Computed values

compound	space group	method	result
BiAgPd3	P21/m	r²SCAN	NN Pd–Ag separation 2.81 angstrom; NN Pd–Bi separation 2.86 angstrom
HfCe2LiS5	Cmc21	r²SCAN	NN Li–S separation 2.28 angstrom; NN Hf–S separation 2.43 angstrom; NN Ce–S separation 2.87 angstrom
Pd9MgSb2	P4/mmm	r²SCAN	NN Pd–Sb separation 2.76 angstrom; NN Mg–Pd separation 2.80 angstrom; nearest-neighbour spacing d(Pd–Pd) 2.80 angstrom
Pd6Fe2Ge	Fmmm	r²SCAN	NN Fe–Pd separation 2.56 angstrom; NN Pd–Ge separation 2.57 angstrom
Fe5Mn	Cm	r²SCAN	nearest-neighbour spacing d(Fe–Fe) 2.46 angstrom; nearest-neighbour spacing d(Mn–Mn) 2.46 angstrom
Rb3LaY2S6	C2/m	r²SCAN+rVV10	NN Y–S separation 2.78 angstrom; NN La–S separation 2.89 angstrom; NN Rb–S separation 3.26 angstrom
CrPbO3	Pm-3m	r²SCAN+U	NN Cr–O separation 1.93 angstrom; NN Pb–O separation 2.73 angstrom
Y2VZnN	P4/mmm	r²SCAN	NN V–N separation 1.94 angstrom; NN Y–N separation 2.45 angstrom; NN Y–Zn separation 3.13 angstrom
Al3Pd4Ca2	Cmce	r²SCAN	NN Pd–Al separation 2.52 angstrom; NN Ca–Pd separation 2.97 angstrom
MoNi3Te4	P-43m	r²SCAN	NN Ni–Te separation 2.52 angstrom; NN Mo–Te separation 2.58 angstrom
ZnPd2Mg6	P-3m1	r²SCAN	NN Mg–Zn separation 2.64 angstrom; NN Mg–Pd separation 2.72 angstrom
Sn4CuNi3Ca2	P-4m2	r²SCAN	NN Ni–Sn separation 2.50 angstrom; NN Cu–Sn separation 2.57 angstrom; NN Ca–Ni separation 3.33 angstrom
BiPd9Mn2	P4/mmm	r²SCAN	NN Mn–Pd separation 2.73 angstrom; nearest-neighbour spacing d(Pd–Pd) 2.75 angstrom; NN Pd–Bi separation 2.81 angstrom
RuCoLaP2	I-4m2	r²SCAN	NN Co–P separation 2.26 angstrom; NN Ru–P separation 2.26 angstrom; NN La–P separation 3.19 angstrom
PtAcCsO3	C2/m	r²SCAN	NN Pt–O separation 2.04 angstrom; NN Ac–O separation 2.51 angstrom; NN Cs–O separation 3.02 angstrom
N2H8PdBr6	Fm-3m	r²SCAN+rVV10	NN N–H separation 1.03 angstrom; NN Pd–Br separation 2.48 angstrom
TlMn2Cl5	Cmcm	r²SCAN+U+rVV10	NN Mn–Cl separation 2.47 angstrom; NN Tl–Cl separation 3.14 angstrom
C8H12Li2N2O13	P21/m	r²SCAN+rVV10	NN O–H separation 0.97 angstrom; NN C–O separation 1.23 angstrom; NN C–N separation 1.32 angstrom; NN Li–O separation 1.95 angstrom
AgRh5Ba12	C2/m	r²SCAN+rVV10	NN Ba–Rh separation 3.03 angstrom; NN Ba–Ag separation 3.28 angstrom
MnN2H6Cl2	C2/m	r²SCAN+U+rVV10	NN N–H separation 1.02 angstrom; NN Mn–N separation 2.19 angstrom; NN H–Cl separation 2.47 angstrom
Rh7Sc4Ge6	Im-3m	r²SCAN	NN Rh–Ge separation 2.53 angstrom; NN Sc–Rh separation 2.87 angstrom
V5C2	C2/c	r²SCAN	NN V–C separation 2.05 angstrom
PaAsS4	C2	r²SCAN+rVV10	NN As–S separation 2.29 angstrom; NN Pa–S separation 2.62 angstrom
PuMnPb2O6	C2/m	r²SCAN+U	NN Pu–O separation 1.90 angstrom; NN Mn–O separation 1.94 angstrom; NN Pb–O separation 2.44 angstrom